Calculated properties

amorphous Zr75Lu16Y9 oxide; r2SCAN (remark: a learned potential made the glass); static relative permittivity εr 23.344
amorphous Ti50Hf30La20 oxide; r2SCAN+rVV10 (remark: a learned potential made the glass); average Born dynamical charge of hafnium 5.21 e; average Born dynamical charge of lanthanum 4.43 e; average Born dynamical charge of oxygen -2.57 e; average Born dynamical charge of titanium 4.89 e
melt-quenched amorphous (GeO2)0.698(Ta2O5)0.183(ZrO2)0.059(TeO2)0.059; r2SCAN+rVV10 (remark: a learned potential made the glass); Cahill-Watson-Pohl minimum thermal conductivity at T = 300 K 0.73 W/(m K); high-temperature minimum thermal conductivity (Cahill model) 0.78 W/(m K); longitudinal speed of sound 3.85 km/s; S-wave velocity 2.21 km/s
melt-quenched amorphous Sb40Se28S32 (at.%); r2SCAN+rVV10 (remark: a learned potential made the glass; its conductivities tend to be high); Cahill-Watson-Pohl minimum thermal conductivity at T = 300 K 0.28 W/(m K); high-temperature minimum thermal conductivity (Cahill model) 0.29 W/(m K); longitudinal speed of sound 2.36 km/s; S-wave velocity 1.27 km/s
amorphous Ta59Ge21Hf20 oxide; r2SCAN with HSE06's shift (remark: a learned potential made the glass); calculated optical band gap (Tauc) 4.903 eV; refractive index at a wavelength of 633 nm 1.981
amorphous Ta58Bi25Zn9Al8 oxide; r2SCAN+rVV10 (remark: a learned potential made the glass); harmonic specific heat at 500 K 0.341 J/g·K; harmonic specific heat at 600 K 0.352 J/g·K
melt-quenched amorphous O60In40, Cu in an interstitial position (Cu_i), mean across sites; HSE06 (remark: this method missed its lab check; a learned potential made the glass; only 1 of 6 sites gave a value); E_vert(+2→+1) referenced to the valence band maximum 2.80 eV; unrelaxed charge transition level, energy below E_CBM, +2 → +1 in the +2 geometry -0.60 eV
melt-quenched amorphous Ge24As7Te29Se40 (at.%); r2SCAN+rVV10 (remark: a learned potential made the glass; its conductivities tend to be high); Cahill-Watson-Pohl minimum thermal conductivity at T = 300 K 0.25 W/(m K); high-temperature minimum thermal conductivity (Cahill model) 0.25 W/(m K); longitudinal speed of sound 2.19 km/s; S-wave velocity 1.20 km/s
melt-quenched amorphous Ge25Sb9Te5Se61 (at.%); r2SCAN+rVV10 (remark: a learned potential made the glass); density ρ 4.524 g/cm³; E-modulus 17.050 GPa; average coordination number Z 2.610; mean bond distance 2.453 Å; formation energy -0.184 eV per atom
melt-quenched amorphous (ZrO2)0.36(SiO2)0.35(HfO2)0.23(TiO2)0.06; r2SCAN+rVV10 (remark: a learned potential made the glass); harmonic specific heat at 100 K 0.171 J/g·K; harmonic specific heat at 150 K 0.263 J/g·K; harmonic specific heat at 200 K 0.337 J/g·K; harmonic specific heat at 250 K 0.395 J/g·K; harmonic specific heat at 300 K 0.439 J/g·K; harmonic specific heat at 400 K 0.501 J/g·K
melt-quenched amorphous (Al2O3)0.449(ZrO2)0.478(TiO2)0.072; r2SCAN+rVV10 (remark: a learned potential made the glass); density ρ 4.165 g/cm³; E-modulus 155.542 GPa; ⟨CN_cation⟩ 5.324; mean bond distance 1.950 Å; formation energy -3.369 eV per atom
melt-quenched amorphous Hf0.52Sc0.48O0.704N0.704; r2SCAN+rVV10 (remark: a learned potential made the glass); harmonic specific heat at 500 K 0.396 J/g·K; harmonic specific heat at 600 K 0.409 J/g·K
amorphous InGaZnO4, Fe on In's site; HSE06 (remark: this method missed its lab check; a learned potential made the glass; only 3 of 6 sites gave a value); σ of the vertical level E − EV over sites, q = 0 → +1 0.14 eV
melt-quenched amorphous O60Zn20Sn20, C substituting for O (CO), mean of the sampled sites, Fermi energy at the valence band edge, μC from graphite, other μ from molecular O2; r2SCAN (remark: the same calculation in HSE06 failed its lab check; a learned potential made the glass); formation energy in charge state +2 2.32 eV; formation energy in charge state 0 6.16 eV; formation energy in charge state -1 8.27 eV; formation energy in charge state -2 10.00 eV
melt-quenched amorphous (HfO2)0.608(Nb2O5)0.139(La2O3)0.127(BaO)0.127; r2SCAN+rVV10 (remark: a learned potential made the glass); harmonic specific heat at 100 K 0.146 J/g·K; harmonic specific heat at 150 K 0.209 J/g·K; harmonic specific heat at 200 K 0.256 J/g·K; harmonic specific heat at 250 K 0.291 J/g·K; harmonic specific heat at 300 K 0.316 J/g·K; harmonic specific heat at 400 K 0.349 J/g·K
melt-quenched amorphous (TiO2)0.78(HfO2)0.22; r2SCAN+rVV10 (remark: a learned potential made the glass); average Born dynamical charge of hafnium 5.43 e; average Born dynamical charge of oxygen -2.64 e; average Born dynamical charge of titanium 5.20 e
melt-quenched amorphous Ge31Te31S38 (at.%); r2SCAN with HSE06's shift (remark: a learned potential made the glass; this method failed a lab check: Tauc gap, between like materials); calculated optical band gap (Tauc) 0.968 eV
a-Fe59Nb14B27 (at.%); r2SCAN (remark: a learned potential made the glass); harmonic specific heat at 100 K 0.214 J/g·K; harmonic specific heat at 150 K 0.306 J/g·K; harmonic specific heat at 200 K 0.364 J/g·K; harmonic specific heat at 250 K 0.402 J/g·K; harmonic specific heat at 300 K 0.427 J/g·K; harmonic specific heat at 400 K 0.457 J/g·K
a-Fe67Hf13B20 (at.%); r2SCAN (remark: a learned potential made the glass; this method failed its lab check); lattice component of the thermal conductivity at 300 K 0.61 W/(m K)
melt-quenched amorphous O63.64La18.18Hf18.18, Y substituting for La (YLa), mean across sites; HSE06 (remark: this method failed its lab check; a learned potential made the glass; the carrier often lies away from the defect); (+1/0) thermodynamic transition level above the valence band edge 0.71 eV; (+1/0) thermodynamic transition level below the conduction band edge 4.62 eV; (0/-1) thermodynamic transition level above the valence band edge 4.84 eV; (0/-1) thermodynamic transition level below the conduction band edge 0.50 eV
melt-quenched amorphous O60Sc40, C substituting for O (CO), mean across sites; HSE06 (remark: this method missed its lab check; a learned potential made the glass); E_vert(+1→+2) referenced to the valence band maximum 1.70 eV; unrelaxed charge transition level, energy below E_CBM, +1 → +2 in the +1 geometry 3.78 eV; E_vert(+1→0) referenced to the valence band maximum 4.47 eV; unrelaxed charge transition level, energy below E_CBM, +1 → 0 in the +1 geometry 1.02 eV; E_vert(0→+1) referenced to the valence band maximum 1.96 eV; unrelaxed charge transition level, energy below E_CBM, 0 → +1 in the 0 geometry 3.53 eV
melt-quenched amorphous (SiO2)0.824(Y2O3)0.176; r2SCAN+rVV10 (remark: a learned potential made the glass; this method failed its lab check; its conductivities tend to be low); Allen–Feldman κ at 100 K 0.408 W/(m K); Allen–Feldman κ at 150 K 0.548 W/(m K); Allen–Feldman κ at 200 K 0.644 W/(m K); Allen–Feldman κ at 250 K 0.712 W/(m K); Allen–Feldman κ at 400 K 0.835 W/(m K); Allen–Feldman κ at 500 K 0.880 W/(m K)
amorphous MgAl2O4, W on Al's site, mean over sites; HSE06 (remark: this method missed its lab check; a learned potential made the glass); E_vert(+1→+2) referenced to the valence band maximum 1.38 eV; unrelaxed charge transition level, energy below E_CBM, +1 → +2 in the +1 geometry 3.79 eV; E_vert(0→+1) referenced to the valence band maximum 2.14 eV; unrelaxed charge transition level, energy below E_CBM, 0 → +1 in the 0 geometry 3.03 eV; E_vert(-1→0) referenced to the valence band maximum 2.92 eV; unrelaxed charge transition level, energy below E_CBM, -1 → 0 in the -1 geometry 2.26 eV
melt-quenched amorphous Ge47Te23Se30 (at.%); r2SCAN+rVV10 (remark: a learned potential made the glass); average Born dynamical charge of germanium 2.16 e; average Born dynamical charge of selenium -2.08 e; average Born dynamical charge of tellurium -1.72 e